{"compound": "tetragonal GaNO4", "space_group": "I-4, #82", "system": "(100) surface plane, 4.5 Å thick film", "method": "HSE06@PBE", "IP [eV]": 9.20}
{"compound": "Al4TeSeS2", "space_group": "P3m1", "system": "Cl substituting for S (site 1 of 2), 1 in 8", "method": "PBE+D3(BJ)", "ΔE_sub [eV]": 0.92}
{"compound": "monoclinic Bi3SbSe2Te4", "space_group": "Pm, #6", "system": "two-dimensional crystal, 1L", "method": "DFT (LDA)", "remark": "doubtful", "IP [eV]": 5.46}
{"compound": "monoclinic GeSi2N4", "space_group": "P2_1/m, #11", "system": "(010) surface plane, 7.4 Å thick film", "method": "DFT-HSE06", "theoretical electronic band gap [eV]": 2.20}
{"compound": "face-centered cubic gold", "system": "(111) surface plane, 21.2 Å thick film", "method": "r2SCAN+D3(BJ)", "electronic density of states near the Fermi level (within about 0.2 eV) [states/eV per atom]": 0.281}
{"compound": "cubic SnCuMg", "space_group": "F-43m, #216", "method": "DFT-PBEsol", "ΔH_f [eV/atom]": -0.21}
{"compound": "monoclinic Ni2GeSi", "space_group": "P2_1/m, #11", "method": "DFT-PBEsol", "electronic density of states near the Fermi level (within about 0.2 eV) [states/eV per atom]": 0.289}
{"compound": "orthorhombic VTiO4", "space_group": "Cmmm, #65", "method": "DFT-PBE", "electronic density of states near the Fermi level (within about 0.2 eV) [states/eV per atom]": 0.483, "spin polarisation of the electronic states near the Fermi level [%]": 99.63, "max. atomic spin moment m_s [μ_B]": 0.771}
{"compound": "trigonal Na2BaS2", "space_group": "P-3m1, #164", "system": "neutral Na vacancy defect (Vac(Na)), 30-atom supercell", "method": "DFT-r2SCAN", "theoretical widest gap in the density of states around E_F [eV]": 3.632, "theoretical E_gap (HOMO-LUMO) [eV]": 0.000}
{"compound": "HfTiO4", "space_group": "P21212", "method": "DFT-HSE06", "theoretical widest gap in the density of states around E_F [eV]": 4.301, "theoretical E_gap (HOMO-LUMO) [eV]": 4.301, "lab value": "HfTiO4 (orthorhombic, Pbcn): optical gap = 3.42 eV (film, as deposited, indirect allowed transition, XPS Hf:Ti 0.48:0.52, optical absorption)"}
{"compound": "Ag2ZnSiSe4", "space_group": "I-4", "method": "DFT-PBE", "second-order elastic constant C33 [GPa]": 61.20, "second-order elastic constant C44 [GPa]": 22.05, "Poisson's ratio (Voigt–Reuss–Hill average)": 0.348, "longitudinal wave velocity of the polycrystalline aggregate [km/s]": 3.779, "speed of sound (shear waves, polycrystal) [km/s]": 1.822, "Debye temperature from elastic constants [K]": 208.9}
{"compound": "rhombohedral CdZn3Cl8", "space_group": "R-3m, #166", "method": "r2SCAN+D3(BJ)", "average volume per atom [Å^3/atom]": 21.9}
{"compound": "rhombohedral Hg2Mg2S3Se", "space_group": "R3m, #160", "system": "(11-20) surface plane, 4.2 Å thick film", "method": "DFT-r2SCAN", "average nearest-neighbor distance ⟨d_NN⟩ [Å]": 2.392, "height difference between the highest and lowest nuclei in the film [Å]": 2.511, "shortest interatomic contact [Å]": 2.360}
{"compound": "monoclinic caustic soda", "system": "F-for-O substitution (F(O)), +0.75% equibiaxial strain parallel to (010), F doping level 12.5%", "method": "DFT-PBEsol", "total spin moment m_s of the cell [μ_B]": 1, "max. atomic spin moment m_s [μ_B]": 0.235}
{"compound": "β-bismuth(I) iodide", "system": "neutral I-on-Bi antisite defect (I(Bi)) (3-fold site), 24-atom simulation cell, Bi-rich chemical potentials", "method": "PBE+D3(BJ)", "remark": "doubtful", "ΔE_f [eV]": 1.30}
{"compound": "trigonal Zn2HgMgO4", "space_group": "P3m1, #156", "system": "(11-20) surface plane, 8.4 Å thick film", "method": "DFT-PBE", "surface energy γ [J/m2]": 0.64}
{"compound": "c-elemental silicon", "system": "(110) surface plane, 7.7 Å slab, dangling bonds saturated with H", "method": "DFT (LDA)", "conduction band minimum below the vacuum level [eV]": 3.77}
{"compound": "cubic CoVSi", "space_group": "F-43m, #216", "method": "PET-OMat-S (machine-learned potential)", "bulk modulus [GPa]": 190}
{"compound": "indium monoantimonide-I", "system": "(110) surface plane, 4.7 Å thick film", "method": "DFT-PBE", "theoretical electronic band gap [eV]": 1.03, "lab value": "bulk InSb (zincblende, F-43m): band gap = 0.18 eV (298 K)"}
{"compound": "monoclinic NbTa5C6", "space_group": "C2/m, #12", "system": "(100) surface plane, 14.2 Å thick film", "method": "DFT-PBEsol", "E_vac − E_F [eV]": 4.20}
{"compound": "hexagonal SnW2NbS8", "space_group": "P-6m2, #187", "method": "GFN1-xTB (tight binding)", "remark": "doubtful: it relaxed to a cell whose proportions differ from the given one's by over 8%", "electronic density of states near the Fermi level (within about 0.4 eV) [states/eV per atom]": 0.284}
{"compound": "orthorhombic Zn2CdMgO4", "space_group": "Amm2, #38", "system": "(010) surface plane, 3.9 Å thick film", "method": "DFT-r2SCAN", "average nearest-neighbor distance ⟨d_NN⟩ [Å]": 1.942, "height difference between the highest and lowest nuclei in the film [Å]": 2.811, "shortest interatomic contact [Å]": 1.915}
{"compound": "MgNSe3", "space_group": "R-3", "method": "PBE+D3(BJ)", "lattice constant a [Å]": 5.974, "lattice constant c [Å]": 19.15}
{"compound": "Bi6Te6Se2S", "system": "two-dimensional crystal", "method": "DFT-PBEsol", "ΔH_f [eV/atom]": -0.26}